tetragonal HfCo₄Zn₂Ge (P4/mmm, tetragonal) by vdW-DF2 => average DOS within approximately ±0.2 eV of the Fermi level 0.466 states/eV per atom
monoclinic H₃CdSCl₃ (Pm, monoclinic) by LDA (remark: doubtful) => hole effective mass mh* harmonically averaged over directions 0.577 m_0
Sc4BiSe3 (P2/c) by SevenNet-0 (machine-learned potential) => frequency of the highest optical mode at Γ in the computed cell 220.9 cm-1, energy per atom referenced to the I4/mmm atomic arrangement -52.38 meV per atom
La6Sn3S2 (I4/mmm) by HSE06 (remark: doubtful: it includes the strain energy of another functional's geometry) => formation enthalpy -1.2 eV/atom